Simulation summary

Formula  Symmetry  Case  Method  Result  experiment
hexagonal Ge2Sb2Te5  -  -  HSE06  theoretical min. direct gap 0.31 eV  optical gap 0.5 eV (hexagonal)
Nb2BN  Cmcm  -  r²SCAN  rigidity modulus 187 GPa; elastic modulus 465 GPa  -
ScNbRu2  Fm-3m  (211) surface  r2SCAN+rVV10  workfunction 3.61 eV  -
Mn7F16  C2/m  -  r2SCAN+U  volume 13.3 Å3/atom  -